DFT results

- RbTl4Cl5 in Immm: r2SCAN+rVV10 effective mass of electrons along the crystallographic b axis 0.41 m_0, a-axis electron effective mass 0.46 m_0, c-axis electron effective mass 3.6 m_0
- Tl2PtI4Br2 in C2/m: r2SCAN+rVV10 effective mass of electrons along the crystallographic b axis 0.39 m_0, electron m* at 12° relative to the c axis 0.50 m_0, effective mass of electrons at an angle of 12° to the normal of the (100) plane 0.54 m_0
- RbPd2O3 in R-3m: DFT-r2SCAN electron eff. mass (ab plane) 3.5 m_0, c-axis electron effective mass 28 m_0
- SrSeO4 in P21/c: DFT-r2SCAN effective mass of electrons along the crystallographic b axis 0.54 m_0, effective mass of electrons at an angle of 15° to the normal of the (100) plane 0.54 m_0, electron m* at 15° relative to the c axis 0.59 m_0